First-principles data

Compound  Space group  Case  Functional  Remark  Result
graphite (C)  P63/mmc  Zn substituting for C (site 1 of 2), 1 in 48  HSE06  doubtful: a hybrid seldom loses a moment, so this one has probably kept a false state from its start  theoretical energy separation between the highest filled and lowest empty states 0.000 eV; M_tot per cell 0.000 μ_B; largest local magnetic moment (spin contribution) 0.069 μ_B
BaBi2F12  P-1  neutral F vacancy (site 5 of 6), 30-atom cell, from the pure elements  r²SCAN+D3(BJ)  doubtful: a label or description may not fit the structure that was computed  defect formation enthalpy ΔH_f 2.40 eV
Ag4Au (1 1 0) surface  I4/m, No. 87  4.5 Å thick  r2SCAN  -  mean distance to the closest neighbouring atom 2.802 Å; separation of the film's two opposite outermost atomic planes 3.321 Å; min. internuclear distance 2.793 Å
Pd5NbMg4  P4/mmm, No. 123  -  r²SCAN+rVV10  doubtful: it includes the strain energy of another functional's geometry  formation energy from the elements -0.60 eV atom⁻¹